Cu in Fm-3m, no. 225, cleavage along a (111) plane doped with Sn at Cu sites, 1 Sn per 2 primitive in-plane unit cells (planar density 9.04 × 10¹⁴ cm⁻²), electrically neutral cell, fracture plane between layers initially 2.06 Å apart by r2SCAN+rVV10 on r2SCAN geometries (remark: the same calculation in r2SCAN missed its lab check; the guests by themselves already part the crystal) -> segregation energy per Sn atom from the bulk to the relaxed fracture surface (negative for an embrittler) -1.36 eV, relaxed (W_sep − W_sep,pure)/W_sep,pure -52.7 %